Simulation summary

## trigonal Sn2PtS3Se3 in P3m1, uniaxially strained by +1.2% along [0001]
LDA results
remark: doubtful: it relaxed to a cell whose proportions differ from the given one's by over 8%
ΔE vs. the undeformed cell: 0.307 meV/atom
σ_uniaxial (tensile > 0): 0.362 GPa

## NaCuC2 in P4/mmm, -1% biaxial strain in the (110) plane
PBEsol results
ΔE vs. the undeformed cell: 2.799 meV/atom
mean in-plane stress σ_∥ (positive = tensile): -2.713 GPa

## orthorhombic ordered Sn0.5Si0.5O2 in Cmmm, under biaxial strain of -1.5% in the (001) plane
SevenNet-l3i5 (machine-learned potential) results
ΔE vs. the undeformed cell: 4.934 meV/atom
mean in-plane stress σ_∥ (positive = tensile): -5.168 GPa

## trigonal Cd3Hg3Se5Te in P3m1, under biaxial strain of -1.5% in the (10-10) plane
PBEsol results
ΔE vs. the undeformed cell: 2.531 meV/atom
mean in-plane stress σ_∥ (positive = tensile): -0.957 GPa

## Ba2Ta2O7 in Imma, +3.6% shear strain between [001] and [010]
r2SCAN results
ΔE vs. the undeformed cell: 6.026 meV/atom
shear stress component: 3.616 GPa

## tetragonal TaTe4 (tantalum tetratelluride) in P4/mcc, uniaxially strained by +0.8% along [001]
PBEsol results
ΔE vs. the undeformed cell: 0.553 meV/atom
σ_uniaxial (tensile > 0): 0.774 GPa

## rhombohedral NaRhF6 in R-3, -2.4% biaxial (0001) strain at constant perpendicular cell length
SevenNet-0 (machine-learned potential) results
remark: doubtful: it relaxed to a cell whose proportions differ from the given one's by over 8%
ΔE vs. the undeformed cell: 0.874 meV/atom
mean in-plane stress σ_∥ (positive = tensile): -0.310 GPa

## hexagonal MoN (molybdenum mononitride) in P63/mmc, +1% axial strain along [0001] at fixed cross-section
MACE-MPA-0 (machine-learned potential) results
ΔE vs. the undeformed cell: 2.638 meV/atom
σ_uniaxial (tensile > 0): 8.387 GPa

## orthorhombic Cd5Hg2S6Se in Imm2, uniaxially strained by +1% along [100]
Stillinger-Weber (force field) results
ΔE vs. the undeformed cell: 0.708 meV/atom
σ_uniaxial (tensile > 0): 0.885 GPa

## monoclinic Ba2SrCu3O6 in C2/m, under biaxial strain of +1.6% in the (100) plane
r2SCAN results
ΔE vs. the undeformed cell: 5.281 meV/atom
mean in-plane stress σ_∥ (positive = tensile): 3.578 GPa

## orthorhombic Mn2SnS4 in Cmmm, under +1.5% shear between [010] and [100]
MACE-MPA-0 (machine-learned potential) results
ΔE vs. the undeformed cell: 0.512 meV/atom
shear stress component: 0.539 GPa

## monoclinic Pb5SnS2Te4 in Pm, -3.6% biaxial (100) strain at constant perpendicular cell length
PBEsol results
ΔE vs. the undeformed cell: 30.92 meV/atom
mean in-plane stress σ_∥ (positive = tensile): -4.921 GPa